Simulation summary

- 4H-SiC (space group P6_3mc), Cl_C-Ti_Si pair, 4H polytype, charge +1, spin 1, on the quasi-cubic site of C and the quasi-cubic site of Si, about Cs symmetry, nucleus: Si with 3 C at 1.83 to 1.84 Å and 2 Si at 2.61 to 2.62 Å, 4.14 Å from the atom with the most spin: DD-PBE0 on HSE06 geometries (remark: the ground state is unsure; the isotropic part lacks core polarization) ²⁹Si isotropic hyperfine coupling constant -58.1 MHz, anisotropic ²⁹Si hyperfine constant b (A∥ = a + 2b) -25.5 MHz
- Rh (space group Fm-3m), fully relaxed (001)[110] shear deformation: DFT (PBEsol) (remark: the same calculation in r2SCAN missed its lab check; in r2SCAN an instability sets in before the peak) ideal shear strength τ_max (first peak of true stress vs. strain) 25.6 GPa
- Ru(CH2CHCH2)2* → Ru(CH2CHCH2)(CH2CCH2)* + H* on Ru(0001): harmonic transition-state theory on RPBE//rev-vdW-DF2 log10 kf(200 °C) in s⁻¹ 10.4, log10 kf(300 °C) in s⁻¹ 10.9, log10 kf(400 °C) in s⁻¹ 11.3, log10 kb (s⁻¹ per site, unit coverages) at 300 °C 7.2
- Mo3Si (space group Pm-3n), Hf_Mo, chemical potentials bounded by the elemental phases or spontaneous vacancy formation, competing compounds not considered: DFT (r2SCAN) (remark: not checked against measurements) solution energy of Hf under Mo-rich conditions, relative to bulk Hf -0.13 eV, solution energy of Hf under Si-rich conditions, relative to bulk Hf -0.57 eV
- interstitial Cl in amorphous Ga-Zn oxide (Ga:Zn = 1:2): HISS (remark: a learned potential made the glass; not checked against measurements; a lower hop is often missed; one hop doesn't show how mobile it is) standard deviation over sites of the lowest single-hop barrier for Cl migration, charge -1 0.46 eV
- uncovered (111) face of platinum, C atom (in CH3; bonded to 3 H, and to Pt of the surface; one of 2 alike) of reacted InMe3 (split into CH3In (on Pt) and 2 × CH3 (on Pt)), adsorption density 0.94 nm⁻²: RPBE ΔSCF on r²SCAN+rVV10 geometries (remark: not checked against measurements; other products may be lower) work-function-corrected C 1s BE shift (adsorbate-free surface Φ added) relative to C coordinated to 3 H and one In in trimethylindium (TMI) vapor -0.69 eV
- uncovered (0001) face of cobalt, surface Co atom (bonded to 9 Co, and to C and O of the adsorbate; 0.1 Å above the adsorbate-free surface's top heavy atom) beside intact adsorbed acetone, adsorption density 1.19 nm⁻²: PBEsol ΔSCF on r²SCAN+rVV10 geometries (remark: its calibration, in a metal, may not carry over; about the mean of a spin-split line) EB(Co 2p3/2) (EF = 0, calibrated to one experimental line) 778.31 eV
- gas-phase activation of HBr by Ir(acac)(CO) to give the oxidative-addition product IrH(acac)Br(CO), acac: acetylacetonate: r²SCAN-D4//ωB97X-D3(BJ) (remark: the same calculation in ωB97M-V missed its lab check on transition metals' reaction enthalpies) 298 K reaction enthalpy -229.0 kJ/mol
- hydroxylated α-Al2O3(0001), with 15.3 bridging OH per nm², C atom (in a molecule with no bond to the surface; bonded to 2 H, N and C; one of 8 alike) of intact adsorbed Hf(NEt2)4, coverage 0.73 per nm²: r²SCAN ΔSCF on r²SCAN+rVV10 geometries (remark: not checked against measurements) core-level C 1s binding-energy shift (relative to C bonded to 2 H, N and C in gaseous Hf(NEt2)4, a mean over 8 such atoms) -0.74 eV, initial-state part of the C 1s shift (relative to C bonded to 2 H, N and C in gaseous Hf(NEt2)4, a mean over 8 such atoms) 0.02 eV, final-state (screening) part of the C 1s shift (relative to C bonded to 2 H, N and C in gaseous Hf(NEt2)4, a mean over 8 such atoms) -0.76 eV
- zinc-blende GaAs (space group F-43m), vacancy of As next to interstitial H, net spin 1 μB at charge -1 and 0 μB at charge -2: DFT (r2SCAN) (remark: one charge is never the lowest (negative U); the same atoms are lower as another defect; one vibration describes it poorly; from an extrapolated curve; such values missed their lab check) Huang–Rhys factor S for relaxation in charge state -1 from the geometry of charge state -2 38
- W(110)/a-Al2O3/W(110), model's 4 W atoms bonded to six W and two O in the electrode in a stack: PBEsol on r²SCAN geometries (remark: atoms' shifts narrowly missed their lab check; one small model of the interface; the stack has a lower, rebuilt form) average initial-state shift of the tungsten 4f binding energy with respect to its mean value inside the electrode 0.40 eV, min. initial-state W 4f BE shift vs. the mean BE inside the electrode 0.28 eV, maximum initial-state W 4f binding energy minus the mean value inside the electrode 0.52 eV
- Be on Ni's site in amorphous Ni60Nb40, mean over sites: DFT (r2SCAN) (remark: not checked against measurements; a learned potential made the glass; only 2 sites gave a value) substitution energy relative to bulk Be and bulk Ni -0.01 eV
- 3C-GaP, Si_Ga-Va_Ga pair, charge -2, atom: P with 1 Si at 2.22 Å and 2 Ga at 2.36 Å, 2.2 Å from the defect: HSE06 ΔSCF on r²SCAN geometries (remark: such values missed their lab check, which had only other elements; one k-point can split like atoms by about 0.3 eV) P 2p BE shift vs. pristine crystal -0.89 eV
- unsupported (10-10) nanosheet of 6 cation layers taken from the wurtzite polymorph of GaN (P6_3mc), 2×1 lateral cell, bare surfaces: r²SCAN+rVV10 (remark: not checked against measurements) longitudinal surface stress along the 6.37 Å edge of the surface cell (negative if compressive) -1.96 N/m, surface stress component perpendicular to the 6.37 Å axis (positive in tension) -1.14 N/m, absolute off-diagonal component of the surface stress tensor, with one axis along the 6.37 Å cell edge 0.00 N/m
- amorphous In-Ga-Zn-O (In:Ga:Zn = 1:3:2), Ga atom (bonded to 3 O and 1 H; to 4 O without the defect; 1.74 Å from the defect) at an O vacancy holding one H (charge +1; as H on metal; the missing O was bonded to 3 Ga; nearest metals Ga at 1.8 Å, Ga at 1.8 Å, Ga at 3.3 Å, Ga at 3.4 Å and Ga at 3.4 Å): DFT (r2SCAN) (remark: such values missed their lab check; a learned potential made the glass) C_Q(⁷¹Ga) 24.2 MHz, quadrupole asymmetry parameter η 0.45
- the reaction Mo(CO)4* → Mo(CO)3* + CO* on Mo/Si-terminated tetragonal MoSi2(110): r²SCAN+rVV10//rev-vdW-DF2 (remark: this method puts whole depositions too far uphill; a ligand is bound by another atom than usual) energy change of the surface reaction, each species adsorbed on its own 0.01 eV
- O3/zb-ZnS(110) (clean), non-dissociative adsorption, θ = 0.82 nm⁻²: RPBE-D3//r²SCAN+rVV10 (remark: the same calculation in r2SCAN+rVV10 missed its lab check; at best metastable, as a reacted form is lower in r2SCAN+rVV10) electronic adsorption energy ΔE_ads, exothermic negative -0.63 eV
- interstitial H near the interface of HfO2 on Ge(001), 0.2 Å into the amorphous HfO2 from interface 1, the upper (001) face of Ge against HfO2, bonded to 1 O at charge +1, bonded to 1 O at charge -1: TASK (remark: one site in one model; includes a wider rearrangement of the stack; the H stays a proton, with its electrons on the stack's own atoms; its depth differs with its charge; the same calculation in HSE06 missed its lab check) effective correlation energy U (negative for negative-U behavior), charge state 0 -0.63 eV
- 2H-MoSe2 (P63/mmc) with Sn on 4.17% of the Mo sites (6.7×10²⁰ cm⁻³), bulk layered crystal, periodic array of neutral dopants, at the undoped r2SCAN+rVV10 lattice, no spin-orbit coupling: r²SCAN on r²SCAN+rVV10 geometries (remark: not checked against measurements) Sn contribution to the conduction band minimum 1.6 %, energy of the minority-spin conduction band edge relative to the majority-spin edge 0.112 eV
- amorphous gallium-zinc oxide (2:1 Ga:Zn), Ga atom (bonded to 4 O; 3.20 Å from the defect) at interstitial H (charge -1; as a hydroxyl; nearest metals Ga at 2.4 Å, Zn at 2.6 Å, Zn at 2.7 Å, Zn at 3.1 Å and Ga at 3.2 Å): DFT (r2SCAN) (remark: not checked against measurements; a learned potential made the glass; metals trap two of the electrons; without the cell's charged background, about 0.2 eV higher per unit of positive charge; with the core hole its sign may differ) initial-state contribution to the Ga 1s binding energy shift from the average over Ga atoms in the defect-free film 0.14 eV, initial-state contribution to the Ga 1s binding energy shift, referenced to the same atom with no defect present 0.05 eV
- H_i near Al2O3/As-terminated GaAs(001), 7.3 Å into the GaAs from interface 2, the lower As-terminated (001) face of GaAs against Al2O3, bonded to 1 As + 1 Ga at charge +1, bonded to 1 Ga at charge -1: TASK (remark: one site in one model; its depth differs with its charge; the same calculation in HSE06 missed its lab check) +1/-1 CTL relative to the GaAs VBM 0.78 eV
- unsupported 6-cation-layer (100) slab cleaved from ferroelectric o-Hf0.5Zr0.5O2 (Pca21), polar c axis, layer-by-layer Hf/Zr ordering, 1 adsorbed HF per face per 26 Å² surface unit cell: one-shot HSE06 on r²SCAN+rVV10 orbitals and geometries (remark: not checked against measurements; the bare film is only metastable) average adsorption energy E_ads per HF molecule, referenced to the clean slab (negative if favourable) -2.172 eV
- monoclinic ZrO2, Cl_O-H_i pair, charge +1, spin 1/2, on the O site with 3 Zr at a mean 2.09 Å, about C1 symmetry, nucleus: O with 4 Zr at 2.15 to 2.25 Å, 2.17 Å from the atom with the most spin: hybrid DFT (HSE06) (remark: this charge is never the stable one) isotropic hyperfine interaction with the oxygen-17 nucleus 0.29 MHz, anisotropic ¹⁷O hyperfine coupling constant b (A∥ = a + 2b) -3.14 MHz, CQ(¹⁷O) -1.10 MHz, η 0.48, spin-up minus spin-down electron count in the atom's Voronoi cell 0.038 electrons, local p-channel spin population (PAW-sphere projection) 0.004 electrons
- germanium dangling bond with two Si back-bonds and one Ge back-bond near the SiO2/Si0.25Ge0.75(001) interface, Si0.25Ge0.75 relaxed, 0.9 Å into the Si0.25Ge0.75 from interface 1, total charge 0, reaction: Ge-H + HF → Ge-F + H2: HISS + transition-state theory with a kT/h prefactor (remark: one path at one site in one model; an end point may not be fully relaxed; not checked against measurements) decadic logarithm of the forward rate constant in 1/s, corrected for zero-point energy, at 125 °C -10.9, decadic logarithm of the forward rate constant in 1/s, corrected for zero-point energy, at 400 °C -0.9, log10 kr (s⁻¹, ZPE-corrected, T = 125 °C) 0.1, log10 kr (s⁻¹, ZPE-corrected, T = 400 °C) 5.5